Calculated properties

TiCoSi [P4/nmm], neutral Ti vacancy, 24-atom cell, from the pure elements by HSE06 (remark: doubtful: it includes the strain energy of another functional's geometry) -> formation energy E_f 4.0 eV
Zr5S8 [R-3m, No. 166], neutral Va_{S} defect (3-fold site), 26-atom cell, Zr-rich growth conditions by r2SCAN -> formation energy E_f 1.1 eV
L12 CrPt3 [Pm-3m], (311) surface, 3.5 Å film by PBEsol -> work function 5.0 eV
AlGaPAs [P3m1, No. 156], Si_{P} defect, 1 in every 9 substituted by PBEsol+D3 (remark: doubtful: it includes the strain energy of another functional's geometry) -> substitution energy 2.1 eV